DFT results

When TiBi2FeO6 (space group R3) is calculated with MACE-MPA-0 (machine-learned potential), the mean atomic volume is 13.3 Å3/atom.
We ran r2SCAN meta-GGA on Rh2Pt5 (space group C2/m) and found that its mean atomic volume is 14.9 Å3/atom.